DFT results

InGa2AlAs4 in Pmm2, +2.4% biaxial strain in the (100) plane, other dimensions held; SOGGA (remark: without LO-TO splitting); top optical phonon: 351 cm⁻¹
NbTiN in No. 129; DFT-PBEsol (remark: without LO-TO splitting); top optical phonon: 608 cm⁻¹
HfTe₂ in No. 186, external pressure of 6 GPa; rev-vdW-DF2; density of states within about 0.2 eV of the Fermi level: 0.279 states/eV per atom
In₂B₂P₃Sb in No. 160; DFT-PBEsol; bulk modulus: 83 GPa
V₆RhSi in No. 200; vdW-DF3-opt1; density of states within about 0.2 eV of the Fermi level: 1.249 states/eV per atom
La₂CF₂ in No. 164; HISS+SOC; computed smallest direct gap: 1.732 eV; hole mass (harmonic mean over directions): 2.185 m_e
Au₂InZn₃ in No. 115, lattice parameters set to Au₂InAl₃ values; MS2; density of states within about 0.2 eV of the Fermi level: 0.335 states/eV per atom
CuInAl₃GaSe₈ in No. 160; SevenNet-0 (machine-learned potential); bulk modulus: 70 GPa
HfZrCoNi in No. 38; DFT-PBEsol; density of states within about 0.2 eV of the Fermi level: 0.790 states/eV per atom; mean Fermi velocity: 3.054 10⁵ m/s; shear modulus (Hill average): 38.82 GPa; Young's modulus (Hill average): 107.8 GPa; Poisson's ratio (Hill average): 0.389; longitudinal speed of sound in a polycrystal: 4.561 km/s
AlMo₅ in No. 65; DFT-PBEsol; density of states within about 0.2 eV of the Fermi level: 0.790 states/eV per atom; shear modulus (Hill average): 95.97 GPa; Young's modulus (Hill average): 253.9 GPa; Poisson's ratio (Hill average): 0.323; longitudinal speed of sound in a polycrystal: 6.302 km/s; transverse speed of sound in a polycrystal: 3.222 km/s
Mn₄Rh₄BiSb₃ in No. 215; r2SCAN+rVV10; net moment: 1.24 μB per atom
Ti₄Al in No. 87; DFT-r2SCAN; density: 4.316 g/cm³; mean distance to the nearest neighbour: 2.796 Å; lattice constant a: 6.514 Å; lattice constant c: 3.961 Å; mean distance from the Ti site to its 12 nearest neighbours: 2.878 Å